With r2SCAN+rVV10, we obtain for Li$_2$PaI$_8$ (#12) a plasma frequency of 1.93 eV, a root-mean-square Fermi velocity of 5.77 ×10⁵ m/s, a product of electrical resistivity ρ and carrier mean free path λ of 130 ×10⁻¹⁶ Ω m², a minimum plasma energy ħω_p of 0.08 eV, a maximum Drude plasma frequency of 3.34 eV and a resistivity scaling figure of merit ρλ for the best axis of 43.7 ×10⁻¹⁶ Ω m².
With r2SCAN, we obtain for ordered Hf$_{0.5}$Zr$_{0.5}$NbGe (#107) a bare conduction-electron plasma energy E$_p$ of 4.48 eV, an unscreened plasma energy (minimum over polarisation directions) of 3.71 eV, a lowest plasmon energy of 18.55 eV, a solar-weighted absorptance of an optically thick sample of 43 %, a visible light transmission (VLT) through a 10 nm film of 20 % and a width of the hyperbolic region of 0.00 eV.
With r2SCAN+U, we obtain for Ni2V4O9 (Cc) a formation energy relative to the convex hull of 29 meV atom⁻¹ and a theoretical density of 5.22 g cm⁻³.
With r2SCAN+rVV10, we obtain for C$_5$H$_{10}$F$_2$N$_2$ (#15) a ⟨V$_{Bader}$⟩(C) of 7.2 Å³, a ⟨V$_{Bader}$⟩(H) of 6.5 Å³, a ⟨V$_{Bader}$⟩(N) of 11.2 Å³ and a ⟨V$_{Bader}$⟩(F) of 14.3 Å³.